Calculated properties

- tetragonal silver indium selenide, (110) slab, 10.9-Å-thick slab: LAK E_vac − E_CBM 4.51 eV
- rhombohedral BiSbTe3 (R3m), isolated sheet, 3 layers thick: HSE06@PBE (remark: doubtful) E_vac − E_CBM 4.28 eV
- hexagonal InScS3 (P6_3/mmc), (10-10) slab, 3.6-Å-thick slab: rev-vdW-DF2 E_vac − E_CBM 5.77 eV
- monoclinic silicon carbide (C2/m), (100) slab, 14.9-Å-thick slab: r2SCAN+D3(BJ) E_vac − E_CBM 3.50 eV [experiment: SiC (phase not stated): electron affinity 4 eV]
- trigonal Hf3ZrSe8 (P-3m1), isolated sheet, thickness 1 layer: HSE06@PBE E_vac − E_CBM 4.67 eV
- monoclinic zirconium dioxide, (001) slab, 5.2-Å-thick slab: PBEsol E_vac − E_CBM 3.17 eV [experiment: ZrO2 (phase not stated): electron affinity 2.07 eV]
- As4S3Se3, neutral v_S (site 2 of 3) in a sheet, 30-site supercell: PBE+D3(BJ) (remark: doubtful) E_vac − E_CBM 4.32 eV
- tetragonal SnSi2 (I4_1/amd), (101) slab, H-terminated 4.0 Å slab: AM05 E_vac − E_CBM 3.33 eV
- Ga3As2Sb (Imm2), (100) surface, 8.3 Å film: PBEsol E_vac − E_CBM 4.02 eV
- orthorhombic Ti2N2FBr (Pmm2), isolated sheet, 2 layers thick: PBEsol (remark: doubtful) E_vac − E_CBM 6.34 eV
- monoclinic Ga2AlPAs2 (Cm), (010) slab, 7.9-Å-thick slab: SCAN E_vac − E_CBM 4.06 eV
- monoclinic Ba2LaNbO6 (C2/m), (010) slab, 6.1-Å-thick slab: PBEsol E_vac − E_CBM 2.28 eV
- tetragonal LaBiAl2O6 (I-42m), (100) slab, 10.7-Å-thick slab: PBE E_vac − E_CBM 3.47 eV
- hexagonal CaCdGeP2 (P6_3mc), (11-20) slab, 7.9-Å-thick slab: PBE E_vac − E_CBM 4.55 eV
- zircon lutetium orthovanadate, (110) slab, 7.5-Å-thick slab: r2SCAN+rVV10 E_vac − E_CBM 4.86 eV
- tetragonal Mg3H2Cl4 (I4/mmm), (100) slab, 10.9-Å-thick slab: revPBE+D3(BJ) E_vac − E_CBM 3.31 eV
- Sn2Ge2S5Se3, isolated sheet: revPBE (remark: doubtful) E_vac − E_CBM 5.36 eV
- cubic cesium zirconium iodide (Fm-3m), (111) slab, 20.0-Å-thick slab: SCAN E_vac − E_CBM 3.69 eV
- α-quartz BeF2 (P3121), (0001) surface, 5.3 Å film: PBE E_vac − E_CBM 2.59 eV
- zincblende cadmium sulphide, (110) slab, 8.4-Å-thick slab: PBE E_vac − E_CBM 4.35 eV [experiment: CdS (P63mc): electron affinity 4.5 eV (n-type)]
- aluminum nitride, thin film exposing the (001) face, approximately 10 Å thick, with In on the outermost Al sites: PBEsol E_vac − E_CBM 1.65 eV
- monoclinic SnGeSe4 (P2/m), isolated sheet, thickness 1 layer: LDA E_vac − E_CBM 5.80 eV
- rhombohedral PbSnSTe (R3m), (11-20) slab, 8.6-Å-thick slab: PBEsol E_vac − E_CBM 3.73 eV
- monoclinic WMoO6 (Pm), isolated sheet, thickness 1 layer: rev-vdW-DF2 (remark: doubtful) E_vac − E_CBM 7.84 eV